According to DFT-r2SCAN, Cs3H2F [Immm] has a minimum optical phonon frequency ω_min at the Γ point (imaginary modes negative) of 39.02 cm⁻¹, a mean high-frequency relative permittivity of 2.683 and an orientationally averaged refractive index in the long-wavelength limit of 1.638.
At the DFT-PBEsol level, CsRbLi4Br6 [C2/m] shows a minimum optical phonon frequency ω_min at the Γ point (imaginary modes negative) of 29.07 cm⁻¹, a mean high-frequency relative permittivity of 3.069 and an orientationally averaged refractive index in the long-wavelength limit of 1.752.
At the DFT-r2SCAN level, Li3H2F [Immm] shows a minimum optical phonon frequency ω_min at the Γ point (imaginary modes negative) of 280.2 cm⁻¹, a mean high-frequency relative permittivity of 2.865 and an orientationally averaged refractive index in the long-wavelength limit of 1.693.
According to PET-OMAD-S+D3(BJ) (machine-learned potential), HfSn2S4Se2 [Cm] has a minimum optical phonon frequency ω_min at the Γ point (imaginary modes negative) of 48.94 cm⁻¹.
According to SevenNet-l3i5 (machine-learned potential), VNb2Rh3 [P4/mmm] has a minimum optical phonon frequency ω_min at the Γ point (imaginary modes negative) of 71.71 cm⁻¹.
At the GFN1-xTB (tight binding) level, Ti6O [P-31m] (+2.4% uniaxial strain along [0001]) shows a minimum optical phonon frequency ω_min at the Γ point (imaginary modes negative) of 152.2 cm⁻¹.
At the DFT-r2SCAN level, La2O2Se [P-3m1] (at 1 GPa) shows a minimum optical phonon frequency ω_min at the Γ point (imaginary modes negative) of 103.7 cm⁻¹, an orientation-averaged phonon thermal conductivity at 300 K of 11.22 W/m-K, a 300 K lattice thermal conductivity (LTC) transverse to the c axis of 11.94 W/m-K, a κ_L along the c axis at 300 K of 9.789 W/m-K and an average lattice thermal conductivity of the isotopically pure crystal at 300 K of 11.47 W/m-K.
According to DFT-r2SCAN, NbAsO5 [P4/n] has a minimum optical phonon frequency ω_min at the Γ point (imaginary modes negative) of 95.59 cm⁻¹.